crystal  space group  case  functional  remark  result
gaseous WCl5, the monomer of W2Cl10  -  from the crystal with space group P-1, 1 formula unit per primitive cell, hypothetical packing copied from the Mo analogue  rev-vdW-DF2  -  dipole moment 0.57 D; lowest harmonic wavenumber 39 cm-1
hydroxylated (0001) surface of α-Al2O3 with a bridging OH density of 15.3 nm⁻²  -  reaction O-AlMe2* + H2O → O-AlMe(OH)* + CH4 (co-reactant's ligand exchange; following O-H* + AlMe3 → O-AlMe2* + CH4; the grafted Al is bonded to one O and one OH of the surface), 1.37 nm² cell  transition-state theory on rev-vdW-DF2//r2SCAN+rVV10  r2SCAN+rVV10 missed its lab check on barriers  log10 of the rate of crossing the barrier in s⁻¹ (from the gas at 1 Torr, per free site, 100 °C) 2.7; log10 of the rate of crossing the barrier in s⁻¹ (from the gas at 1 Torr, per free site, 200 °C) 2.4; log10 of the rate of crossing the barrier in s⁻¹ (from the gas at 1 Torr, per free site, 300 °C) 2.3; log10 of the rate of crossing the barrier in s⁻¹ (from the gas at 1 Torr, per free site, 400 °C) 2.2; log10 of the rate constant of crossing the barrier in s⁻¹ (from the adsorbed state, 100 °C) 5.0; log10 of the rate constant of crossing the barrier in s⁻¹ (from the adsorbed state, 200 °C) 6.4
amorphous HfO2 with 6.7 OH/nm²  -  HfI4 adsorbed on a full inhibitor layer of trimethoxy(propyl)silane (bound by Si(nPr)(OMe)3 + H* → SiC5H13O2* + CH4O; 2.5 per nm²), 1.19 nm² cell  r2SCAN+rVV10  not checked against measurements; one patch of a glass that a learned potential made  molecular adsorption energy (negative if bound) -0.54 eV
indium zinc oxide (amorphous, 1 In per 1 Zn)  -  O atom (bonded to 3 In and 1 Zn; 3.54 Å from the defect) at interstitial H (charge +1; as a hydroxyl; nearest metals Zn at 2.4 Å, Zn at 2.6 Å, In at 2.6 Å, In at 2.8 Å and In at 3.0 Å)  LAK on r2SCAN geometries  such values missed their lab check; a learned potential made the glass  quadrupole coupling C_Q of ¹⁷O -1.59 MHz
cubic diamond (carbon)  -  cadmium at a substitutional site (CdC), charge -2, no free-carrier scattering, 1e20 defects/cm³, 300 K, relaxation-time approximation  HSE06 (partly with r2SCAN force constants) + T-matrix and Boltzmann transport  the same calculation in r2SCAN missed its lab check on dopants that give free carriers; from a small supercell, whose images affect the defect strongly  phonon frequency (below which 50% of the heat is carried) 12 THz; phonon mean free path (below which 50% of the heat is carried) 150 nm
O vacancy with added N near the interface of SiO2 on Si0.5Ge0.5(001) strained to Si  -  0.3 Å into the Si0.5Ge0.5 from interface 1  DFT-HSE06  one site in one model  net spin moment (charge state 0) 1 μB; length of the N atom's shortest bond, to Si (charge state 0) 1.629 Å; intrinsic atomic orbital (IAO) charge of the N atom (charge state 0) -1.02 e; largest Hirshfeld spin of one atom, on N (charge state 0) 0.22 μB
a-In–Ga–Zn–O with cation ratio In:Ga:Zn = 5:1:3  -  In atom (bonded to 5 O; 3.89 Å from the defect) at an O vacancy holding one H (charge -1; as H on metal; the missing O was bonded to 1 Ga and 2 Zn; nearest metals In at 1.6 Å, In at 1.8 Å, Zn at 1.9 Å, Zn at 3.5 Å and In at 3.6 Å)  LAK on r2SCAN geometries  such values missed their lab check, which had only other elements; a learned potential made the glass; it may ionize in a larger cell; metals trap two of the electrons, and in HSE06 such forms are almost never as stable as charge +1  quadrupole coupling C_Q of ¹¹⁵In -190 MHz
La2BiO2  I4/mmm  r2SCAN structure  DFT-r2SCAN  -  mean Fermi velocity 10.1 ×10⁵ m/s
Al3Sc  Pm-3m  slip by 1/2[1-10] on (111), between atomic planes 2.29 Å apart, under 3% compressive strain along the plane's normal, counting the work against that constant stress  RPBE on r2SCAN geometries  not checked against measurements  unstable stacking fault energy (also relaxed sideways) 736 mJ/m²
3C-SiC  F-43m  B on C's site next to N on C's site, in its lowest form at each charge  DD-r2SCAN  not checked against measurements  transition level above valence band (+1/0) 0.45 eV; pressure coefficient of the transition level's height above the valence band (+1/0) 2 meV/GPa; pressure coefficient of the transition level's depth below the conduction band (+1/0) -4 meV/GPa
α-cristobalite SiO2(101) with 4.9 single silanols per nm²  -  C atom (bonded to 3 H and Al) of intact adsorbed AlMeCl2, coverage 0.61 per nm²  HSE06 ΔSCF on r2SCAN+rVV10 geometries  not checked against measurements  core-level C 1s binding-energy shift (relative to C bonded to 3 H and Al in gaseous AlMeCl2) -1.37 eV
Si(111), with one H on each top Si atom  -  ordered monolayer of the alkene C13H26 (Si-H* + R-CH=CH2 → Si-CH2CH2R*, R = undecyl), 3.91 molecules per nm², 2 per cell  rev-vdW-DF2  this kind of calculation missed its lab check; such tilts were far too large  mean tilt of the tails from the surface normal 50 degrees
In2O3 with an amorphous structure  -  O atom (bonded to 4 In; to 3 In without the defect; 3.02 Å from the defect) at interstitial H (charge -1; as H on metal; nearest metals In at 1.9 Å, In at 2.0 Å, In at 2.9 Å, In at 3.1 Å and In at 3.1 Å)  DFT-r2SCAN  such values missed their lab check; a learned potential made the glass; usually not the lowest form at this charge  quadrupole coupling C_Q of ¹⁷O -2.68 MHz; field-gradient asymmetry η 0.31
a-In–Ga–Zn–O with cation ratio In:Ga:Zn = 1:1:4  -  Zn atom (bonded to 4 O; 3.20 Å from the defect) at an O vacancy (charge +2; the missing O was bonded to 2 In, 1 Ga and 1 Zn; nearest metals In at 1.9 Å, Zn at 2.0 Å, Ga at 2.4 Å, In at 2.6 Å and Zn at 3.2 Å)  DFT-r2SCAN  not checked against measurements; a learned potential made the glass; without the cell's charged background, about 0.2 eV higher per unit of positive charge; with the core hole its sign may differ  initial-state Zn 1s binding-energy shift (relative to its element's mean in the defect-free film) 0.23 eV; initial-state Zn 1s binding-energy shift (relative to the same atom without the defect) -0.19 eV
reaction CH3CH2C(O)CHCCHCHCH* + O* → CH3CHC(O)CHCCHCHCH* + OH* on the Ru(0001) surface  -  -  r2SCAN+rVV10//rev-vdW-DF2  not checked against measurements  reaction energy (each species adsorbed separately) 0.13 eV
reaction TaCl5* + AlI2* → TaCl4* + AlClI2* on the Al-terminated Al3Ta(110) surface  -  -  rev-vdW-DF2  -  Ta-Cl distance in the transition state (breaking bond) 3.01 Å; Cl-Al distance in the transition state (forming bond) 2.41 Å; magnitude of the transition state's imaginary frequency (rigid slab) 31 cm-1; net Bader charge on the adsorbate in the transition state -2.23 e; zero-point correction to the forward barrier -0.01 eV
low-density amorphous InGaZnO4 (4.75 g/cm³)  -  metal with a share of the trapped electrons at an O vacancy holding one H (charge -1; with two electrons trapped on metals)  DFT-r2SCAN  such values missed their lab check; a learned potential made the glass; some sites may ionize in a larger cell; most sites are probably less stable than at charge +1  size of the quadrupole coupling C_Q of ⁶⁷Zn (mean over 4 sites where that is Zn) 27.0 MHz; size of the quadrupole coupling C_Q of ⁶⁷Zn (lowest of 4 sites where that is Zn) 12.3 MHz; size of the quadrupole coupling C_Q of ⁶⁷Zn (highest of 4 sites where that is Zn) 47.8 MHz; scatter (1σ) of the size of the quadrupole coupling C_Q of ⁶⁷Zn (over 4 sites where that is Zn) 17.1 MHz
Ba-substituted polar orthorhombic HfO2 with Ba on 9.38% of cation sites and 4.69% of the O sites vacant to compensate it  -  stress-free, one quasi-random Hf29Ba3O61 cell  DFT-HSE06  not checked against measurements; a more distorted form of the stress-free polar phase is lower  mean optical permittivity 4.33
bare Mo(110)  -  reaction Mo(NtBu)2(NMe2)2 → Mo(NtBu)2(NMe2)* + NMe2* (Mo(NtBu)2(NMe2)2 = bis(tert-butylimido)bis(dimethylamido)molybdenum) at a full inhibitor layer of bis(dimethylamino)dimethylsilane (bound by SiMe2(NMe2)2 → SiC6H17N2* + ½ H2; 2.0 per nm²), 1.54 nm² cell  rev-vdW-DF2//r2SCAN+rVV10  not checked against measurements; a higher saddle may lie on the way; an unconfirmed saddle; the inhibitors move aside, over an unknown barrier  transition-state energy (relative to the separated reactants) 2.94 eV; activation barrier (from the adsorbed state) 3.60 eV; shift of the transition-state energy by the inhibitor (inhibited less uninhibited surface, each at its best site) 6.96 eV
indium phosphide  -  vacancy on the phosphorus sublattice (VP), charge +2, spin 1/2, about C3v symmetry, nucleus: In with 4 P at 2.55 to 2.59 Å, 3.99 Å from the atom with the most spin, mean of 3 alike  DD-PBE0 on HSE06 geometries  this charge is never the stable one; the isotropic part lacks core polarization  isotropic ¹¹⁵In hyperfine coupling a 17.2 MHz; axial ¹¹⁵In hyperfine coupling b (A∥ = a + 2b) 2.03 MHz
indium zinc oxide (amorphous, 1 In per 3 Zn)  -  O atom (bonded to 4 Zn; 2.98 Å from the defect) at interstitial H (charge +1; as a hydroxyl; nearest metals Zn at 2.3 Å, In at 2.5 Å, Zn at 2.7 Å, Zn at 2.7 Å and Zn at 2.8 Å)  HSE06 on r2SCAN geometries  such values missed their lab check; a learned potential made the glass; includes a lasting rearrangement of the glass  quadrupole coupling C_Q of ¹⁷O -1.91 MHz
tetragonal (P42/nmc) ZrO2 with Ba on 6.25% of the cation sites and Mo on 6.25% of the cation sites  -  stress-free, one quasi-random Zr28Ba2Mo2O64 cell  DFT (LDA)  not checked against measurements  shortest edge of the pseudocubic cell 5.082 Å; middle edge of the pseudocubic cell 5.119 Å; longest edge of the pseudocubic cell 5.167 Å
monoclinic gallium oxide  -  platinum substituting for gallium (PtGa), on the Ga site with 6 O neighbours at a mean 2.00 Å, net spin 0 μB at charge +1 and 1 μB at charge 0  HISS + one-dimensional multiphonon theory with HSE06 coupling  other routes probably dominate; such values missed their lab check badly, and real capture can be far faster  direct multiphonon capture cross-section at 300 K (electron capture at charge +1) 1.9e-16 cm²
t-phase Hf0.5Zr0.5O2 (P42/nmc) with 6.25% Ga (cation-site basis) and 1.56% compensating O vacancies (O-site basis)  -  clamped to the polar phase's (001) plane at 0% biaxial strain, in its own lowest orientation, one quasi-random Hf15Zr15Ga2O63 cell  DFT (LDA)  not checked against measurements; the tetragonal cell is distorted, and is tetragonal only on average  shortest edge of the pseudocubic cell 4.986 Å; middle edge of the pseudocubic cell 5.013 Å; longest edge of the pseudocubic cell 5.185 Å